DFT results

formula, symmetry, theory, elastic constant C33 [GPa], elastic constant C44 [GPa], Poisson's ratio (Hill average)
SnBiSbTe4, R3m, LDA, 53.44, 37.59, 0.236